Computed values

formula, space group, case, theory, remark, result
monoclinic (P21/c) ZrO2 with Ca on 6.25% of the cation sites and Mo on 6.25% of the cation sites, -, "stress-free, one quasi-random Zr28Ca2Mo2O64 cell", HSE06 on r2SCAN+rVV10 geometries, not checked against measurements, computed electronic band gap (counting any defect levels) 3.16 eV
alpha-quartz silicon(IV) oxide, -, "complex formed by a missing silicon atom and zirconium incorporated on the silicon sublattice, total magnetic moment 1 μB for q = -1 and 0 μB for q = -2", HISS, the same atoms are lower as another defect; it has rearranged away from the named sites; such values missed their lab check, "Franck–Condon relaxation energy in charge state -1 after a vertical transition from charge state -2 1.76 eV; Huang–Rhys factor for lattice relaxation after the charge-state change -2 → -1, evaluated in charge state -1 45; effective vibrational quantum ħΩ at charge -1 along the generalized coordinate Q between charge states -1 and -2 34 meV; Franck–Condon relaxation energy in charge state -2 after a vertical transition from charge state -1 1.82 eV; Huang–Rhys factor for lattice relaxation after the charge-state change -1 → -2, evaluated in charge state -2 42; effective vibrational quantum ħΩ at charge -2 along the generalized coordinate Q between charge states -1 and -2 38 meV"
the reaction Ru(C6H6)(chd)* → Ru(C6H6)* + chd* on Ru(0001) precovered with 3.8 NH per nm², -, "1.59 nm² cell, chd: 1,3-cyclohexadiene", harmonic transition-state theory on RPBE//rev-vdW-DF2, "only an estimate, as no saddle converged; may be too fast, as any rise to the separated fragments isn't counted; the reactant is unbound in this method, so this means little", log10 of the rate constant of the forward reaction in s⁻¹ at 200 °C -39.8; log10 of the rate constant of the forward reaction in s⁻¹ at 300 °C -30.7; log10 of the rate constant of the forward reaction in s⁻¹ at 400 °C -24.4
"OH/H2O-terminated AlN(0001) (3:1, one ligand on every top Al) after HCl adsorption at 6.0 nm⁻²", -, A = 1.00 nm² per surface cell, r2SCAN+rVV10, "a rebuilt layer, which a real surface needn't reach; from a provisional projection; the polar slab has an unscreened field; the starting surface has a lower form", average Cl–Al ICOHP of added Cl bonded to 1 Al -6.34 eV; ICOBI_avg (Cl–Al) for added Cl with 1 Cl–Al bonds 0.72
"Ag(111) surface, no adsorbates or surface termination groups", -, "reaction H2O → OH* + H* (dissociative adsorption), lateral cell area of 1.15 nm²", transition-state theory on rev-vdW-DF2//r2SCAN+rVV10, r2SCAN+rVV10 missed its lab check on barriers, "decadic logarithm of the rate per available site in 1/s, from the gas phase over the barrier, at 1 Torr and 100 °C -14.2; decadic logarithm of the rate per available site in 1/s, from the gas phase over the barrier, at 1 Torr and 200 °C -10.5; decadic logarithm of the rate per available site in 1/s, from the gas phase over the barrier, at 1 Torr and 300 °C -8.1; decadic logarithm of the rate per available site in 1/s, from the gas phase over the barrier, at 1 Torr and 400 °C -6.4; log10 k (s⁻¹) for barrier crossing from the adsorbed state, 100 °C -8.1; log10 k (s⁻¹) for barrier crossing from the adsorbed state, 200 °C -4.0"
baddeleyite-type hafnium(IV) oxide, -, "complex formed by titanium incorporated on the hafnium sublattice and carbon incorporated on the oxygen sublattice, charge +1, spin 1/2, on the O site with 3 Hf at a mean 2.08 Å, about C1 symmetry, nucleus: O with 1 C at 1.39 Å, 1 Ti at 2.06 Å and 2 Hf at 2.34 to 2.56 Å, 1.39 Å from the atom with the most spin", DD-PBE0 on HSE06 geometries, this charge is never the stable one, isotropic hyperfine interaction with the oxygen-17 nucleus -13.8 MHz; electron–nuclear dipolar coupling constant T for ¹⁷O (A∥ = A_iso + 2T) -18.1 MHz; ¹⁷O CQ -6.93 MHz; net unpaired spin inside the atomic Voronoi polyhedron 0.110 electrons
germanium (100) surface in the 2×1 reconstruction with one hydrogen atom bonded to each dimer atom, -, "Cl atom (bonded to Hf; one of 4 alike) of intact adsorbed HfCl4, θ = 0.78 nm⁻²", r2SCAN on r2SCAN+rVV10 geometries, -, "Bader charge on Cl in the ground state -0.58 e; Cl Bader charge (core-hole state, incl. hole charge) 0.11 e; number of electrons gained by the adsorbate on core-hole formation from Bader analysis, which overestimates the charge transfer 0.20; spread of initial-state Cl 2p3/2 binding-energy shifts over like sites (maximum minus minimum) 0.16 eV"
trigonal ditantalum carbide, P-3m1, "diffusion of interstitial oxygen, at the highest saddle for 3D diffusion, O coordinated by 6 Ta, host C displaced off lattice sites", r2SCAN, -, energy quantum of the softest of the three localised oxygen vibrations with the host held fixed 44 meV; ħω_2 of O in the frozen host (ω1 ≤ ω2 ≤ ω3) 48 meV; highest O vibrational frequency ħω in the rigid-lattice approximation 50 meV
surface step SiH4* + Cl* → SiH3* + HCl* on the Si-terminated (112) surface of tetragonal WSi2 with 8.0 pre-adsorbed Cl per nm², -, lateral cell area: 1.24 nm², r2SCAN+rVV10//rev-vdW-DF2, "the same calculation in rev-vdW-DF2 missed its lab check on clean surfaces' barriers; the layer has a lower arrangement that the search missed; the barrier may be too high, as the path starts above the reactants' lowest state; the surface itself rearranges; the layer rearranges into a higher form than its reference, and a lower one may exist; may include a further rebuilding of the surface", "transition-state destabilisation relative to the clean surface, both energies referenced to the gas (positive = less stable) 1.35 eV"
"O-vacancy defect near the SiO2/Si(001) interface, structure 3", -, "0.9 Å into the Si from interface 1, total charge 0, reaction: Si-Si + H2 → Si-H + H-Si", HSE06, one path at one site in one model; not checked against measurements, "Ea,fwd 1.48 eV; reverse energy barrier 2.07 eV; energy of the final state relative to the initial state -0.59 eV"
CoH(PF3)3(ads) → Co(PF3)3(ads) + H(ads) on CoSi2(110) with mixed Co/Si termination, -, -, r2SCAN+rVV10//rev-vdW-DF2, this method puts whole depositions too far uphill, "reaction energy relative to isolated adsorbed species, without coadsorbate interactions -0.29 eV"
a-InGaZnO (In:Ga:Zn = 3:2:1), -, H on metal at interstitial H (charge -1), LAK on r2SCAN geometries, "such values missed their lab check, which had only other elements; a learned potential made the glass; some sites aren't minima in HSE06; some sites include a lasting rearrangement of the glass; most sites probably have a lower form", "mean abs(C_Q) for ²H over 32 sites 0.062 MHz; smallest ²H NMR quadrupolar coupling magnitude C_Q in a set of 32 sites 0.038 MHz; max. absolute ²H QCC (C_Q, 32 sites) 0.091 MHz; 1σ spread in the magnitude of C_Q(²H) across 32 sites 0.015 MHz; mean magnitude of the nuclear quadrupole coupling constant C_Q of ²H over the 3 sites bonded to 1 In 0.055 MHz; mean magnitude of the nuclear quadrupole coupling constant C_Q of ²H over the 10 sites bonded to 2 In 0.058 MHz"
4H-carborundum, -, "complex formed by silicon on the carbon site and gallium incorporated on the silicon sublattice, 4H polytype, charge 0, spin 1/2, on the hexagonal site of Si and the quasi-cubic site of C, about Cs symmetry, nucleus: C with 4 Si at 1.86 to 1.89 Å, 6.19 Å from the atom with the most spin, mean of 2 alike", r2SCAN on HSE06 geometries, -, net unpaired spin inside the atomic Voronoi polyhedron 0.030 electrons
unsupported (111) nanosheet comprising 5 cationic layers of orthorhombic Pca21-Hf0.5Zr0.5O2, -, "c-axis polarization, alternating hafnium and zirconium planes, HF uptake of 4 per 45 Å² per side", r2SCAN+rVV10, not checked against measurements, mean metal–OH distance for OH bonded to 2 metal atoms at the positive polar face 2.18 Å; mean Bader charge on OH bonded to 2 cations at the positive polar face -0.67 e; mean metal–OH distance for OH bonded to 3 metal atoms at the positive polar face 2.28 Å; mean Bader charge on OH bonded to 3 cations at the positive polar face -0.67 e
SiH2I2* → SiHI2* + H* step on Si-terminated t-MoSi2(112) at a N(CH3)2 precoverage of 4.0 nm⁻², -, lateral cell area: 1.24 nm², RPBE//rev-vdW-DF2, it binds differently on the clean surface, "transition-state destabilisation relative to the clean surface, both energies referenced to the gas (positive = less stable) 1.75 eV"
acac release from adsorbed SiH3OC(CH3)(CHC(CH3)(O)) to give adsorbed acac and adsorbed SiH3 on Ni/Si-terminated NiSi(010) (axes b < a < c), -, acac: acetylacetonate, harmonic transition-state theory on rev-vdW-DF2, this method missed its lab check on barriers; a pose with a barely broken bond is lower, "log10 kb (s⁻¹ per site, unit coverages) at 300 °C 3.0"
ZrN, Fm-3m, in hydrostatic tension, r2SCAN, past the first instability in r2SCAN, "lowest vibrational frequency of a small supercell at 8% average linear strain (rigid translations removed, imaginary shown as negative) -1.27 THz; lowest vibrational frequency of a small supercell at 12% average linear strain (rigid translations removed, imaginary shown as negative) -4.77 THz"
HBr on GaN(0001) with a 3/4-monolayer H termination on surface Ga (25% of top Ga uncapped), -, "coverage 0.95 per nm², reacted: split into Br (on Ga) and H2 (with H from the surface, unbound), 1 Br-H bond opened", rev-vdW-DF2//r2SCAN+rVV10, not checked against measurements; the slab has an unscreened polarization field; other products may be lower, reactive adsorption energy relative to the gas-phase molecule (negative = exothermic) -1.40 eV
La2Si2O7 in non-crystalline form, -, "reaction Si-O + H2 → Si-H + H-O of one molecule with one Si-O bond, for the bond with the lowest-energy transition state found", r2SCAN on r2SCAN+rVV10 geometries, "barely checked against measurements; a learned potential made the glass; probably about 0.2 eV too low, to judge by coupled cluster on molecules; the search is unsure in glasses with a metal; the attacked bond doesn't fully break", Ea (from the molecule's lowest state next to the bond) 1.31 eV
hexagonal lanthanum sesquioxide, P-3m1, "chromium incorporated on the lanthanum sublattice, charge 0, spin 3/2, about Cs symmetry, nucleus: La with 7 O at 2.36 to 2.80 Å, 3.97 Å from the atom with the most spin, mean of 2 alike", DD-PBE0 on HSE06 geometries, hardly checked against measurements for such a metal; the isotropic part lacks core polarization, A_iso(¹³⁹La) 4.89 MHz; anisotropic ¹³⁹La hyperfine coupling constant b (A∥ = a + 2b) 0.47 MHz
hydroxylated α-Al2O3(0001) slab carrying 15.3 bridging OH groups per square nanometre, -, "reaction O-GaEt2* + H2O → O-GaEt(OH)* + C2H6 (co-reactant's ligand exchange; following O-H* + GaEt3 → O-GaEt2* + C2H6; the grafted Ga is bonded to one O and one OH of the surface), lateral cell size 1.37 nm²", transition-state theory on HSE06-D3(BJ)//r2SCAN+rVV10, r2SCAN+rVV10 missed its lab check on barriers, "decadic logarithm of the rate of passage over the barrier (s⁻¹ per empty site) starting from gas at 1 Torr and 100 °C -4.4; decadic logarithm of the rate of passage over the barrier (s⁻¹ per empty site) starting from gas at 1 Torr and 200 °C -3.0; decadic logarithm of the rate of passage over the barrier (s⁻¹ per empty site) starting from gas at 1 Torr and 300 °C -2.0; decadic logarithm of the rate of passage over the barrier (s⁻¹ per empty site) starting from gas at 1 Torr and 400 °C -1.3; log10 k for the surface reaction of the adsorbed reactant (k in s⁻¹, 100 °C) -0.8; log10 k for the surface reaction of the adsorbed reactant (k in s⁻¹, 200 °C) 2.2"
cubic yttrium sesquioxide, -, "complex formed by silicon incorporated on the yttrium sublattice and nitrogen incorporated on the oxygen sublattice, charge +3, spin 1/2, on the Y site with 6 O at a mean 2.28 Å, about C1 symmetry, nucleus: O with 1 Si at 1.66 Å and 3 Y at 2.35 to 2.59 Å, 2.61 Å from the atom with the most spin", r2SCAN on HSE06 geometries, in a test radical the isotropic part was over 25% off the all-electron value, isotropic hyperfine interaction with the oxygen-17 nucleus -5.65 MHz; electron–nuclear dipolar coupling constant T for ¹⁷O (A∥ = A_iso + 2T) -3.81 MHz
the reaction SiHCl3* → SiHCl2* + Cl* on Ni-terminated δ-Ni2Si(100) (axes b < a < c) precovered with 5.7 Cl per nm², -, 1.05 nm² cell, harmonic transition-state theory on RPBE//rev-vdW-DF2, "the barrier may be too high, as the path starts above the reactants' lowest state; the reactant is unbound in this method, so this means little", log10 of the rate constant of the forward reaction in s⁻¹ at 200 °C 2.0; log10 of the rate constant of the forward reaction in s⁻¹ at 300 °C 3.8; log10 of the rate constant of the forward reaction in s⁻¹ at 400 °C 5.0
"α-AlF3(01-12), six-coordinated site", -, "ligand transfer F* + SiCl(CH3)3 → Cl* + SiF(CH3)3, which hands Cl to a top Al atom (originally bonded to 6 F), A = 1.92 nm² per surface cell", r2SCAN+rVV10, the product has a lower form, "length of the Cl–Al bond formed in the reaction, in the product geometry 2.39 Å"
"beta-Si3N4 (0001) surface, 6.0 NH2/nm² + 6.0 NH/nm²", -, "reaction N-Zr(NEtMe)3* + NH3 → N-Zr(NH2)(NEtMe)2* + HNEtMe (co-reactant's ligand exchange; following N-H* + Zr(NEtMe)4 → N-Zr(NEtMe)3* + HNEtMe; the grafted Zr is bonded to one NH and one NH2 of the surface), lateral cell area of 1.50 nm²", transition-state theory on rev-vdW-DF2//r2SCAN+rVV10, r2SCAN+rVV10 missed its lab check on barriers, "decadic logarithm of the rate per available site in 1/s, from the gas phase over the barrier, at 1 Torr and 100 °C -0.2; decadic logarithm of the rate per available site in 1/s, from the gas phase over the barrier, at 1 Torr and 200 °C 0.4; decadic logarithm of the rate per available site in 1/s, from the gas phase over the barrier, at 1 Torr and 300 °C 0.8; decadic logarithm of the rate per available site in 1/s, from the gas phase over the barrier, at 1 Torr and 400 °C 1.1; log10 k (s⁻¹) for barrier crossing from the adsorbed state, 100 °C 2.8; log10 k (s⁻¹) for barrier crossing from the adsorbed state, 200 °C 4.9"
O-site Cl dopant in a-Ga2O3, -, "at an O site with original Ga–O bond lengths of 1.83, 1.91 and 1.92 Å", HISS, a learned potential made the glass; not checked against measurements; one site in one model; may include the glass's own relaxation, "Fermi level, counted upwards from the conduction band minimum, at which the ion takes two electrons and parts into a neutral O vacancy and a distant ion (charge +1) -0.67 eV"
a-ZrO2/a-SiO2 interface with a nearby oxygen vacancy, -, "site with 1 Si and 2 Zr neighbors in amorphous SiO2, 0.3 Å away from interface 2", HSE06, one site in one model, "total spin magnetisation in charge state +1 1 μ_B; shortest distance between neighbouring atoms across the vacancy, Si-Zr, charge state +1 3.05 Å; largest atomic Hirshfeld spin population, on Si, charge state +1 0.49 μ_B"
the gas-phase dissociation Se(tBu)2⁺ → Se(tBu) + tBu⁺, -, -, ωB97M-V//ωB97X-D3(BJ), not checked against measurements, dissociation energy at 0 K 1.29 eV
clean InP(110), -, "reaction InMe3 → InMe2* + Me* (dissociative adsorption), lateral cell area of 1.47 nm²", r2SCAN+rVV10, -, zero-point energy correction to the adsorption energy before reaction 0.04 eV; change in the product's energy relative to the separated reactants on including ZPE 0.06 eV
Si vacancy near the Si4O5N2/Si(001) interface, -, "1.0 Å into the Si from interface 1, at a site bonded to 1 O + 3 Si, Fermi level at the VBM of Si, against Si", HISS, one site in one model; a nearby site is lower; a lower state of another sort isn't counted; not checked against measurements, defect formation energy in charge state -1 5.05 eV
amorphous In-Zn oxide (In:Zn = 1:2), -, "In atom (bonded to 5 O; 3.72 Å from the defect) at an O vacancy holding one H (charge -1; as H on metal; the missing O was bonded to 3 In and 1 Zn; nearest metals In at 2.2 Å, In at 2.2 Å, Zn at 2.3 Å, In at 2.3 Å and In at 3.1 Å)", LAK on r2SCAN geometries, "such values missed their lab check, which had only other elements; a learned potential made the glass; it may ionize in a larger cell; metals trap two of the electrons, and in HSE06 such forms are almost never as stable as charge +1", ¹¹⁵In nuclear quadrupole coupling constant (C_Q) 185 MHz
amorphous In-Ga oxide (In:Ga = 1:5), -, "Ga atom (with a share of the trapped electrons; neighbours O at 1.88, 1.96, 2.02 and 2.06 Å; nearest metal Ga at 2.63 Å; 1.71 Å from the defect) at an O vacancy (charge 0; the missing O was bonded to 3 Ga; nearest metals Ga at 1.5 Å, Ga at 1.7 Å, Ga at 1.9 Å, Ga at 3.6 Å and Ga at 3.6 Å)", r2SCAN, not checked against measurements; a learned potential made the glass; with the core hole its sign may differ, initial-state Ga 1s core-level binding energy shift relative to the Ga average in the defect-free film 0.07 eV; initial-state Ga 1s core-level binding energy shift relative to the same atom in the defect-free structure 0.26 eV